Task: estimate the r²SCAN+rVV10 result for a free-standing (110) film of 6 cation layers cut from polar orthorhombic (Pca21) ZrO2 (polar axis c, bare) (remark: the same calculation in HSE06 missed its lab check; the k-mesh can miss a band edge).
Answer: ionisation energy (from the bulk band edge, mean of both faces) 6.12 eV

Task: estimate the HSE06 on r²SCAN+rVV10 geometries result for an unsupported (001) nanosheet comprising 8 cationic layers of m-HfO2 (P21/c) (in-plane lattice relaxed, with areas as cut, bare) (remark: not checked against measurements; the k-mesh can miss a band edge).
Answer: ionisation energy (mean of both faces) 8.46 eV, electron affinity (mean of both faces) 2.90 eV and computed band gap (counting any surface states) 5.56 eV

Task: estimate the one-shot HSE06 on r²SCAN+rVV10 orbitals and geometries result for a polar o-phase (Pca21) Hf0.5Zr0.5O2 (111) film with 5 layers of metal ions and vacuum on both sides (polar axis c, Hf and Zr in alternate planes, with 2 × (O replaced by NH) on each face per 45 Å² cell) (remark: this method missed its lab check; sensitive to the arrangement of H; the k-mesh can miss a band edge).
Answer: ionisation energy (from the bulk band edge, polarization's positive face) 6.18 eV and ionisation energy (from the bulk band edge, polarization's negative face) 7.67 eV